Formula & Symmetry & Functional & Remark & Formation energy [eV/atom] \\
\hline
MnCo$_{2}$Pd & P4mm, #99 & PET-OMat-S (machine-learned potential) & - & 0.0 \\
SnSi$_{3}$Ge$_{4}$ & P3m1, #156 & GGA-PBEsol & - & 0.1 \\
Sn$_{2}$ZnSeTe$_{2}$ & P3m1, #156 & PET-OMat-S (machine-learned potential) & - & -0.3 \\
Ge$_{13}$Si$_{3}$ & Cm, #8 & GGA-PBEsol & - & 0.0 \\
Na2KInF6 & Fm-3m & GGA-PBEsol & - & -2.5 \\
L1₂-ordered Pt$_{3}$Ag & - & RPBE & doubtful: it includes the strain energy of another functional's geometry & 0.1 \\
Li2TaNbO6 & R-3 & PW91 & - & -2.7 \\
SrGeSe3 & R32 & PW91 & doubtful: it includes the strain energy of another functional's geometry & -0.8 \\
MnFeCo$_{3}$Ni$_{3}$ & P$\bar{4}$m2, #115 & GGA-PBEsol & - & 0.0 \\
cesium strontium fluoride & R$\bar{3}$c, #167 & GGA-PBE & - & -3.4 \\
CdSnS$_{2}$ & R3m, #160 & PBE+D3(BJ) & - & -0.4 \\
BiPb$_{2}$TaO$_{6}$ & Fm$\bar{3}$m, #225 & GGA-PBE & - & -1.6 \\
La$_{2}$RuVO$_{6}$ & P4/mmm, #123 & rSCAN & doubtful: it includes the strain energy of another functional's geometry & -2.8 \\
BaLi$_{2}$ & P6/mmm, #191 & GGA-PBE & - & 0.1 \\
WReS$_{3}$Te & P2$_{1}$/m, #11 & rVV10 & - & -0.4 \\
TiVGe$_{2}$ & Cmmm, #65 & GGA-PBEsol & - & -0.3 \\